First-principles data

[r2SCAN+rVV10] In2TaNb2S6 (R32): E_form = -1.1 eV atom⁻¹